Simulation summary

Titanium at the zirconium position (Ti(Zr)) in monoclinic ZrO₂ in P2₁/c (charge -2, spin 1, about C1 symmetry, nucleus: Zr with 7 O at 1.98 to 2.32 Å, 3.93 Å from the atom with the most spin) was studied in HSE06 (remark: hardly checked against measurements for such a metal; the isotropic part lacks core polarization), where its axial ⁹¹Zr hyperfine coupling b (A∥ = a + 2b) equals 0.37 MHz.
A complex of the oxygen vacancy and interstitial hydrogen (V(O)–Hᵢ) in HfZrO₄ in Pc (polar orthorhombic phase, Hf and Zr in alternate (001) planes, charge -2, spin 1/2, on the O site with 1 Hf and 2 Zr at a mean 2.11 Å, about C1 symmetry, nucleus: Zr with 1 H at 2.10 Å and 6 O at 2.10 to 2.75 Å, 3.17 Å from the atom with the most spin) was studied in DD-PBE0 on HSE06 geometries (remark: hardly checked against measurements for such a metal; the orbital term is left out, and may be large; the isotropic part lacks core polarization), where its axial ⁹¹Zr hyperfine coupling b (A∥ = a + 2b) equals -9.35 MHz.